CsDyZnTe3 [Cmcm], on the r2SCAN+rVV10 structure | DD-RSH-CAM (remark: 4f levels left out) | computed band gap 2.42 eV; vs measured: band gap = 2.12 eV (orthorhombic, approximate)
B2 Ce1 Co3 [#191] | vdW-DF-cx | longitudinal speed of sound 6.65 km/s | transverse speed of sound 3.71 km/s | Debye temperature 555 K; vs measured: Debye temperature = 278 K (calorimetric, specific heat)
rock-salt BaS [Fm-3m] | PBE+D3 | lattice constant a 6.360 Å; vs measured: a = 6.387 Å (rock-salt)
rock-salt tantalum(III) nitride | HSEsol | lattice constant a 4.356 Å; vs measured: a = 4.336 Å (δ, NaCl type, 298 K)
ordered chalcopyrite zinc tin diphosphide | rev-vdW-DF2 | energy of formation -0.20 eV/atom; vs measured: formation enthalpy = -86.6 kJ/mol, or -0.224 eV/atom
orthoferrite samarium ferrite, geometry optimized at the r²SCAN+U level | HISS (remark: 4f levels left out) | computed least direct gap 4.60 eV; vs measured: optical gap = 2.06 eV
scheelite-type BaMoO4 [I41/a] | r²SCANh | electronic permittivity 3.27
Cs2 Ge3 S8 Zn1 [#14] | AM05 | lattice constant a 7.297 Å | lattice constant b 16.983 Å | lattice constant c 15.713 Å | cell angle β 119.64 degrees
In2 S5 Zn2 [#160], based on the r²SCAN-rVV10 crystal structure | HSE06 | computed band gap 0.88 eV; vs measured: band gap = 2.7 eV (IIIa, 300 K, direct, E perpendicular to c, absorption)
CeS [Fm-3m] | r²SCAN+D3 | bulk modulus 77 GPa; vs measured: bulk modulus = 82 GPa (static compression)
PbO-type ferrous telluride | vdW-DF2 (remark: in its own antiferromagnetic order) | net moment 0.00 μB/atom
KBO2 (potassium metaborate) [#167] | PBE | energy of formation -2.29 eV/atom; vs measured: formation enthalpy = -994.96 kJ/mol, or -2.578 eV/atom (298 K)